Simulation summary

gas-phase dissociation GeCl2(OMe) → GeCl(OMe) + Cl
functional: CCSD(T)//ωB97X-D3(BJ)
remark: not checked against measurements
ΔE_diss(0 K): 1.78 eV

gas-phase dissociation SiF3(NEtMe) → SiF2(NEtMe) + F
functional: ωB97M-V//ωB97X-D3(BJ)
remark: not checked against measurements
ΔE_diss(0 K): 7.01 eV

vapor-phase Bi(NH₂)₂ splitting into neutral Bi(NH₂) and NH₂ fragments
functional: CCSD(T)//ωB97X-D3(BJ)
remark: not checked against measurements
ΔE_diss(0 K): 1.92 eV

gas-phase HNO fragmenting into NO and atomic hydrogen
functional: B2GP-PLYP-D3(BJ)//ωB97X-D3(BJ)
remark: not checked against measurements
ΔE_diss(0 K): 1.84 eV

reaction Cd(OH)(g) → Cd(g) + OH(g)
functional: B2GP-PLYP-D3(BJ)//ωB97X-D3(BJ)
remark: not checked against measurements
ΔE_diss(0 K): 1.32 eV

gas-phase N₂H fragmenting into NH and atomic nitrogen, parent molecule: diazenyl radical
functional: PBE0-D3(BJ)//ωB97X-D3(BJ)
remark: not checked against measurements; the neutral has a lower form
ΔE_diss(0 K): 6.04 eV

the gas-phase dissociation SiOF(OH) → SiF(OH) + O
functional: CCSD(T)//ωB97X-D3(BJ)
remark: not checked against measurements
ΔE_diss(0 K): 5.48 eV

vapor-phase Mo(C₆H₆)(CO) splitting into neutral Mo(C₆H₆) and CO fragments
functional: r2SCAN-D4//ωB97X-D3(BJ)
remark: not checked against measurements
ΔE_diss(0 K): 2.42 eV

gas-phase dissociation tBuI → CH3CICH3 + CH3, parent molecule: tert-butyl iodide
functional: ωB97M-V//ωB97X-D3(BJ)
remark: not checked against measurements
ΔE_diss(0 K): 3.71 eV

vapor-phase P(SH)₂ splitting into neutral P(SH) and SH fragments
functional: CCSD(T)//ωB97X-D3(BJ)
remark: not checked against measurements; a ground state's spin is unsure
ΔE_diss(0 K): 2.69 eV

gas-phase dissociation HfCl(NMe2)2 → HfCl(NMe2) + NMe2
functional: r2SCAN-D4//ωB97X-D3(BJ)
remark: not checked against measurements; the spin-orbit correction may lower a closed shell slightly too much
ΔE_diss(0 K): 3.95 eV

the gas-phase dissociation MoH5 → MoH4 + H
functional: ωB97M-V//ωB97X-D3(BJ)
remark: not checked against measurements
ΔE_diss(0 K): 2.07 eV